- hydroxylated m-HfO2(-111) slab with 2.3 singly coordinated and 2.3 bridge-bonded OH groups per nm² of surface, Cl atom (bonded to Hf of the surface) of intact adsorbed SiMe2Cl2, surface coverage 0.76 nm⁻²: r2SCAN ΔSCF on r2SCAN+rVV10 geometries (remark: its lab check passed, but had no case like this; partly dissociated, with a bond stretched by over 18%; at best metastable, as a reacted form is lower) core-level Cl 2p3/2 binding energy (from the vacuum level of the adsorbate-free surface, calibrated to one measured line) 203.17 eV